When a C atom (in C2H3O2; bonded to 3 H and C) of reacted acetic acid (split into C2H3O2 (on Hf) and H (on O)) on hydroxylated m-HfO2(-111) with 2.3 terminal OH, 2.3 bridging OH and 2.3 H2O per nm² (adsorption density 0.76 nm⁻²) is calculated with PBEsol ΔSCF on r2SCAN+rVV10 geometries (remark: not checked against measurements; other products may be lower), the core-level C 1s binding-energy shift (relative to C bonded to 3 H and C in gaseous AcOH) is -1.33 eV.